Simulation summary

In the lab, LiTiO2 (Fm-3m) shows a density of 3.8 g/cm³ (powder, cubic, disordered Li and Ti). Within GGA-PBEsol, LiTiO2 (No. 164) is found to have a D_calc of 3.986 g/cm³, an average nearest-neighbor distance of 2.064 Å, an a-axis length of 2.844 Å, a unit-cell parameter c of 5.162 Å and a mean bond length between the O site and its 6 nearest neighbours of 2.089 Å.

CdInAlO4 (No. 160) was studied in GGA-PBEsol, where its a-axis length equals 3.313 Å, its unit-cell parameter c equals 26.96 Å, its D_calc equals 6.185 g/cm³ and its average nearest-neighbor distance equals 1.995 Å.

Within GGA-PBE, rock-salt PbSe (Fm-3m) (-3% uniaxial strain along [001]) is found to have a strain energy per atom of 11.24 meV per atom and a uniaxial tensile stress (negative in compression) of -4.184 GPa.

Within PBE+D3(BJ), rock-salt BaTe (No. 225) (+1.5% uniaxial strain along [001], other dimensions held) is found to have a strain energy per atom of 2.171 meV per atom and a uniaxial tensile stress (negative in compression) of 1.070 GPa.

Experiment gives TiSi2 (Fddd) a density of 4.043 g/cm³. TiSi2 (Fm-3m) was studied in GGA-PBEsol, where its D_calc equals 3.396 g/cm³, its average nearest-neighbor distance equals 2.547 Å, its a-axis length equals 5.882 Å and its smallest separation between any titanium atom and another atom equals 2.547 Å.

delta-Pd2Al3 (P-3m1) was studied in EAM (force field), where its mean atomic volume equals 17.7 Å³/atom.

Within RPBE, antiperovskite La3AlN (Pm-3m) is found to have a DOS within ~0.2 eV of E_F of 0.507 states/eV per atom.

delafossite CuInO2 (No. 166) was studied in r2SCAN meta-GGA, where its electron effective mass m* equals 0.49 m_e.

Within PET-MAD-S 1.6 (machine-learned potential), B2 TiRu (No. 221) is found to have a bulk modulus B_0 of 167 GPa.

NaZnP (No. 216) was studied in r2SCAN meta-GGA (remark: without LO-TO splitting), where its highest optical phonon frequency at Γ equals 302 cm⁻¹.

Within GGA-PBEsol, antifluorite Na2Te (-3% uniaxial strain along [001]) is found to have a bulk modulus B_0 of 21 GPa.

Within GGA-PBE, B1 CaS (+1.5% biaxial strain in the (001) plane) is found to have an orientationally averaged effective hole mass (harmonic average) of 0.510 m_e, a strain energy per atom of 4.309 meV per atom and a mean biaxial stress (tension positive) of 1.881 GPa.

Experimentally, PbS (Fm-3m) has a Poisson's ratio of 0.27 (cubic, polycrystal, 293 K), a longitudinal speed of sound of 3460 m/s, or 3.46 km/s (NaCl type), a transverse speed of sound of 1840 m/s (cubic, 298 K) and a Debye temperature of 227 K (200 K, calorimetric). galena (PbS) (Fm-3m) (started as Pmmn) was studied in PET-OMAD-S (machine-learned potential), where its Hill-averaged Poisson ratio equals 0.295, its longitudinal sound velocity v_l (polycrystalline) equals 3.351 km/s, its S-wave velocity of the polycrystalline material equals 1.808 km/s and its Debye temperature from elastic constants equals 203.5 K.

CdZn2SeTe2 (No. 119) was studied in rSCAN, where its computed bandgap equals 1.34 eV.

Within r2SCAN meta-GGA, TaNbC (No. 156) (remark: doubtful) is found to have an unscreened plasma frequency along c of 3.617 eV.

Within LAK, Li2ZrN2 (No. 164) (+1% uniaxial strain along [11-20]) is found to have a computed bandgap of 2.32 eV.

padmaite (PdBiSe) was studied in DFT-LDA, where its DOS within ~0.4 eV of E_F equals 0.402 states/eV per atom.

Within GGA-PBEsol, ordered Sc0.5In0.25Ga0.25N (No. 166) (remark: without LO-TO splitting) is found to have a highest optical phonon frequency at Γ of 628 cm⁻¹.

Experiment gives CdSe (α (hexagonal), P63mc) a formation enthalpy of -136 kJ/mol (298 K). Within rSCAN, cubic CdSe (No. 216) is found to have a formation energy of -0.75 eV per atom.

Within DFT-LDA, 2H-SnS2 (+1.5% biaxial strain in the (0001) plane, other dimensions held) is found to have an electron effective mass m* of 0.36 m_e.

Within vdW-DF-cx, antifluorite Li2Se is found to have a computed lowest direct band-gap energy E_dir of 3.329 eV.

MgCNi3 (No. 221) was studied in PET-MAD-S 1.6 (machine-learned potential), where its mean atomic volume equals 10.8 Å³/atom.

TiTaCu2 (No. 123) was studied in GGA-PBEsol, where its c12 equals 171.1 GPa, its c13 equals 162.8 GPa, its c33 equals 191.4 GPa, its c44 equals 69.76 GPa, its max. atomic spin moment m_s equals 0.227 Bohr magnetons and its Drude ħω_p (rms average over x, y and z) equals 3.898 eV.

Within PET-OMAD-S (machine-learned potential), rock-salt MgS (Fm-3m) is found to have a longitudinal sound velocity v_l (polycrystalline) of 7.296 km/s, a S-wave velocity of the polycrystalline material of 4.482 km/s and a Debye temperature from elastic constants of 568.8 K.

rhombohedral Sb (+2% biaxial strain in the (0001) plane) was studied in GGA-PBEsol, where its lowest zone-center optical phonon frequency (negative if imaginary) equals 73.73 cm⁻¹.

Ti2VCN2 (No. 156) was studied in optB88-vdW, where its DOS within ~0.2 eV of E_F equals 0.476 states/eV per atom.

zinc-blende Si0.5Ge0.5 (+1% biaxial strain in the (001) plane) was studied in GFN1-xTB (tight binding) (remark: doubtful: the gap is so narrow that the bands may be inverted), where its electron effective mass m* equals 0.32 m_e.

Within PET-OMAD-S (machine-learned potential), CsK3F4 (Pm-3m) is found to have a bulk modulus B_0 of 28 GPa.

Rh3Cu (No. 187) was studied in GGA-PBEsol, where its mean atomic volume equals 13.1 Å³/atom.

AlAg (No. 166) was studied in GGA-PBEsol, where its DOS within ~0.2 eV of E_F equals 0.333 states/eV per atom and its average Fermi velocity equals 9.796 10⁵ m/s.

Nb2CAs MAX phase (P63/mmc) was studied in GGA-PBE, where its mean atomic volume equals 14.4 Å³/atom.

Within r2SCAN meta-GGA, TiHfC2 (P4/mmm) (remark: without LO-TO splitting) is found to have a highest optical phonon frequency at Γ of 651 cm⁻¹.